Calculated properties

Zr7B3 (zirconium boride) in R-3m
functional: r2SCAN meta-GGA
atomic volume: 19.2 Å3/atom

Co2GeO5 in C2/m
functional: r²SCAN+U
atomic volume: 10.9 Å3/atom

intermetallic Sc2Fe3Ru in P63/mmc
functional: r2SCAN meta-GGA
atomic volume: 15.1 Å3/atom

MoMn4OsZn2C in Pmmm
functional: revTPSS
atomic volume: 12.1 Å3/atom

Zr3Mo2Co2Si2 in P21/m
functional: r2SCAN meta-GGA
atomic volume: 16.0 Å3/atom

GeTeS in C2/c
functional: r²SCAN+rVV10
atomic volume: 30.4 Å3/atom

Mo4C (molybdenum carbide) in P4/nmm
functional: r2SCAN meta-GGA
atomic volume: 13.5 Å3/atom

Ni2MoSe5 (nickel molybdenum selenide) in P3m1
functional: r²SCAN+rVV10
atomic volume: 19.0 Å3/atom

Sn3O5 (tin oxide) in P21/c
functional: r²SCAN+rVV10
atomic volume: 13.7 Å3/atom

Sr2YPSe6 in P-1
functional: r2SCAN meta-GGA
atomic volume: 29.7 Å3/atom

MgNb2O4 (magnesium niobium oxide) in Pnnm, ISPIN = 1
functional: r2SCAN meta-GGA
atomic volume: 11.2 Å3/atom

TaWMn3Si (tantalum tungsten manganese silicide) in P63mc
functional: r2SCAN meta-GGA
atomic volume: 13.1 Å3/atom